orthorhombic Ba1 Ce1 O3 (space group Imma) by r²SCAN → volumetric mass density 6.30 g/cc, formation energy with respect to competing phases -38 meV/atom, cohesive energy of the solid 6.33 eV/atom; vs experiment: Ba1 Ce1 O3 (tetragonal perovskite): density = 6.363 g/cm³ (theoretical density)
Hf16Ni31HgAl16 (space group I-4m2) by r²SCAN → volumetric mass density 9.86 g/cc, formation energy with respect to competing phases 39 meV/atom, cohesive energy of the solid 5.35 eV/atom, DOS(E_F) 0.67 per eV per atom
monoclinic C8 Hf4 Mg1 Nb6 Sn4 (space group P2/m) by r²SCAN → volumetric mass density 8.72 g/cc, cohesive energy of the solid 6.74 eV/atom, DOS(E_F) 0.211 per eV per atom
cubic Ba4 Pt1 Se3 (space group Pm-3m) by r2SCAN+rVV10 → volumetric mass density 5.81 g/cc, formation energy with respect to competing phases 54 meV/atom, cohesive energy of the solid 4.85 eV/atom
monoclinic Ba3 Cs2 Mo3 O20 Re2 (space group Cc) by r²SCAN → volumetric mass density 5.04 g/cc, formation energy with respect to competing phases 21 meV/atom, cohesive energy of the solid 5.67 eV/atom
rhombohedral Co1 Ga1 Ge3 Ni3 (space group R3) by r²SCAN → volumetric mass density 8.79 g/cc, formation energy with respect to competing phases 92 meV/atom, cohesive energy of the solid 4.31 eV/atom, DOS(E_F) 0.45 per eV per atom
monoclinic B1 Fe2 O6 Rh1 (space group P2_1/c) by r2SCAN+U → volumetric mass density 5.51 g/cc, formation energy with respect to competing phases 15 meV/atom
orthorhombic Ni2 O12 Ru1 W3 (space group Cmm2) by r²SCAN → volumetric mass density 8.30 g/cc, formation energy with respect to competing phases 116 meV/atom, cohesive energy of the solid 5.91 eV/atom, DOS(E_F) 0.08 per eV per atom
monoclinic Cs2 F3 O8 Rb3 Sr2 Ta2 (space group C2) by r²SCAN → volumetric mass density 4.26 g/cc, formation energy with respect to competing phases 27 meV/atom, cohesive energy of the solid 5.35 eV/atom
tetragonal Cu1 Ga3 P2 Se2 (space group P-4m2) by r²SCAN → volumetric mass density 4.87 g/cc, formation energy with respect to competing phases 8 meV/atom, cohesive energy of the solid 3.57 eV/atom
Cs4NdH2S2 (space group P-3m1) by r2SCAN+U+rVV10 → volumetric mass density 3.81 g/cc, formation energy with respect to competing phases 61 meV/atom, DOS(E_F) 0.26 per eV per atom
orthorhombic Ba1 O4 Tm2 (space group Pnma) by r²SCAN → volumetric mass density 8.57 g/cc, formation energy with respect to competing phases -4 meV/atom
Ag2PbP2 (space group Cmcm), no spin by r²SCAN → volumetric mass density 7.41 g/cc, DOS(E_F) 0.413 per eV per atom
cubic Fe1 Hf1 Te1 (space group F-43m) by r²SCAN → volumetric mass density 11.03 g/cc, formation energy with respect to competing phases 282 meV/atom, cohesive energy of the solid 4.77 eV/atom
rhombohedral Au1 Fe3 Mn1 N4 (space group R3m) by r²SCAN → volumetric mass density 7.52 g/cc, cohesive energy of the solid 4.54 eV/atom, DOS(E_F) 0.305 per eV per atom
orthorhombic Bi2 Cl4 S1 (space group Ima2) by r2SCAN+D4 → volumetric mass density 4.70 g/cc